First-principles data

PbSnSTe (space group #160), (11-20) surface, 8.8 Å slab by PBE0@PBE => VBM depth below vacuum 5.2 eV